Simulation summary

compound & symmetry & case & functional & remark & result \\
\hline
rutile SnO$_{2}$ & P4$_{2}$/mnm, #136 & Fe substituting for Sn (Fe$_\text{Sn}$), charge state +1, 3 unpaired electrons, free-carrier scattering neglected, defect concentration 1 × 10²⁰ cm⁻³ & PBEsol (partly with r2SCAN force constants) + T-matrix and Boltzmann transport & the same calculation in r2SCAN missed its lab check on dopants that give free carriers; leaves out scattering by the defect's spin or reorientation; the change in the bonds probably reaches beyond the atoms calculated; sensitive to a small gap between the defect's levels & mode-averaged phonon scattering rate at 1.5 THz due solely to defect-induced mass disorder 0.25 ns⁻¹; mode-averaged phonon scattering rate at 2 THz due solely to defect-induced mass disorder 0.89 ns⁻¹; mode-averaged phonon scattering rate at 3 THz due solely to defect-induced mass disorder 6.9 ns⁻¹; mode-averaged phonon scattering rate at 4 THz due solely to defect-induced mass disorder 27 ns⁻¹; mode-averaged phonon scattering rate at 6 THz due solely to defect-induced mass disorder 30 ns⁻¹; mode-averaged phonon scattering rate at 8 THz due solely to defect-induced mass disorder 55 ns⁻¹ \\
c-In$_{2}$O$_{3}$ & - & Cu substituting for In (Cu$_\text{In}$), In(S$_{6}$) site, q = +2, without phonon-carrier scattering, n$_{def}$ = 1e20 cm⁻³ & r2SCAN + T-matrix and Boltzmann transport & this method missed its lab check on dopants that give free carriers; sensitive to a small gap between the defect's levels & mode-averaged phonon scattering rate at 0.5 THz due solely to defect-induced mass disorder 0.0031 ns⁻¹; mode-averaged phonon scattering rate at 1 THz due solely to defect-induced mass disorder 0.048 ns⁻¹; mode-averaged phonon scattering rate at 1.5 THz due solely to defect-induced mass disorder 0.24 ns⁻¹; mode-averaged phonon scattering rate at 2 THz due solely to defect-induced mass disorder 0.84 ns⁻¹; mode-averaged phonon scattering rate at 3 THz due solely to defect-induced mass disorder 8.7 ns⁻¹; mode-averaged phonon scattering rate at 4 THz due solely to defect-induced mass disorder 20 ns⁻¹ \\
β-Si3N4 & P63/m & Sb on Si's site, charge +1, no free-carrier scattering, 1e20 defects/cm³ & r2SCAN + T-matrix and Boltzmann transport & this method missed its lab check on dopants that give free carriers; this method makes the pure crystal's conductivity far too high & mode-averaged phonon scattering rate at 2 THz due solely to defect-induced mass disorder 1.9 ns⁻¹; mode-averaged phonon scattering rate at 3 THz due solely to defect-induced mass disorder 19 ns⁻¹; mode-averaged phonon scattering rate at 4 THz due solely to defect-induced mass disorder 76 ns⁻¹; mode-averaged phonon scattering rate at 6 THz due solely to defect-induced mass disorder 190 ns⁻¹; mode-averaged phonon scattering rate at 8 THz due solely to defect-induced mass disorder 90 ns⁻¹; mode-averaged phonon scattering rate at 12 THz due solely to defect-induced mass disorder 66 ns⁻¹ \\
zinc-blende Ge$_{0.5}$Si$_{0.5}$ & F$\bar{4}$3m, #216 & Ta substituting for Si (Ta$_\text{Si}$), ordered supercell, defect charge +1, Ta displaced from the lattice site, akin to a vacancy–interstitial complex, defect density 1e20 cm^-3, excluding scattering by free carriers & PBEsol (partly with r2SCAN force constants) + T-matrix and Boltzmann transport & the same calculation in r2SCAN missed its lab check on dopants that give free carriers; from a small supercell, whose images affect the defect strongly; the real, disordered material conducts heat much less well; the force constants are rough & mode-averaged phonon scattering rate at 0.5 THz due solely to defect-induced mass disorder 0.058 ns⁻¹; mode-averaged phonon scattering rate at 1 THz due solely to defect-induced mass disorder 1.4 ns⁻¹; mode-averaged phonon scattering rate at 1.5 THz due solely to defect-induced mass disorder 18 ns⁻¹; mode-averaged phonon scattering rate at 2 THz due solely to defect-induced mass disorder 180 ns⁻¹; mode-averaged phonon scattering rate at 3 THz due solely to defect-induced mass disorder 32 ns⁻¹; mode-averaged phonon scattering rate at 4 THz due solely to defect-induced mass disorder 33 ns⁻¹ \\
zinc-blende AlSb & - & As substituting for Sb (As$_\text{Sb}$), N$_{defect}$ = 1E+20 cm-3, zero defect charge & PBEsol (partly with r2SCAN force constants) + T-matrix and Boltzmann transport & the same calculation in r2SCAN missed its lab check & mode-averaged phonon scattering rate at 0.5 THz due solely to defect-induced mass disorder 0.012 ns⁻¹; mode-averaged phonon scattering rate at 1 THz due solely to defect-induced mass disorder 0.24 ns⁻¹; mode-averaged phonon scattering rate at 1.5 THz due solely to defect-induced mass disorder 2.7 ns⁻¹; mode-averaged phonon scattering rate at 2 THz due solely to defect-induced mass disorder 14 ns⁻¹; mode-averaged phonon scattering rate at 3 THz due solely to defect-induced mass disorder 27 ns⁻¹ \\
diamond cubic Si & Fd$\bar{3}$m, #227 & I at a substitutional site (I$_\text{Si}$), defects of charge +1 at 1 × 10²⁰ cm⁻³, no scattering by free electrons or holes & r2SCAN + T-matrix and Boltzmann transport & this method missed its lab check on dopants that give free carriers; rough, as its electronic state depends on the k-points & mode-averaged phonon scattering rate at 1 THz due solely to defect-induced mass disorder 0.39 ns⁻¹; mode-averaged phonon scattering rate at 1.5 THz due solely to defect-induced mass disorder 2.8 ns⁻¹; mode-averaged phonon scattering rate at 2 THz due solely to defect-induced mass disorder 16 ns⁻¹; mode-averaged phonon scattering rate at 3 THz due solely to defect-induced mass disorder 330 ns⁻¹; mode-averaged phonon scattering rate at 4 THz due solely to defect-induced mass disorder 88 ns⁻¹; mode-averaged phonon scattering rate at 6 THz due solely to defect-induced mass disorder 63 ns⁻¹ \\
wurtzite ZnO & P6$_{3}$mc, #186 & Zr substituting for Zn (Zr$_\text{Zn}$), defects of charge +2 at 1 × 10²⁰ cm⁻³, no scattering by free electrons or holes & HSE06 (partly with r2SCAN force constants) + T-matrix and Boltzmann transport & the same calculation in r2SCAN missed its lab check on dopants that give free carriers; the change in the bonds probably reaches beyond the atoms calculated; the longest shear waves are probably too slow & mode-averaged phonon scattering rate at 0.5 THz due solely to defect-induced mass disorder 0.0017 ns⁻¹; mode-averaged phonon scattering rate at 1 THz due solely to defect-induced mass disorder 0.028 ns⁻¹ \\
α-Ga2O3 & R-3c & Hf on Ga's site, charge +1, no free-carrier scattering, 1e20 defects/cm³ & HSE06 (partly with r2SCAN force constants) + T-matrix and Boltzmann transport & the same calculation in r2SCAN missed its lab check on dopants that give free carriers & mode-averaged phonon scattering rate at 1.5 THz due solely to defect-induced mass disorder 0.87 ns⁻¹; mode-averaged phonon scattering rate at 2 THz due solely to defect-induced mass disorder 4.3 ns⁻¹; mode-averaged phonon scattering rate at 3 THz due solely to defect-induced mass disorder 93 ns⁻¹; mode-averaged phonon scattering rate at 4 THz due solely to defect-induced mass disorder 60 ns⁻¹; mode-averaged phonon scattering rate at 6 THz due solely to defect-induced mass disorder 42 ns⁻¹; mode-averaged phonon scattering rate at 8 THz due solely to defect-induced mass disorder 38 ns⁻¹ \\